Calculated properties

Crystal  Method  Remark  Result
amorphous SiO2/largely crystalline HfO2 with an oxide layer of 75% Dy and 25% Y  r²SCAN  a learned potential made the glass  threshold shift -0.321 V; added thickness 2.531 Å; energy per cation from its crystalline oxide -0.044 eV
film of ZrGe2(001) (Cmcm) on FeP2(001) (Pnnm)  r2SCAN+rVV10  -  shortest distance across 2.30 Å; interface dipole -0.74 eV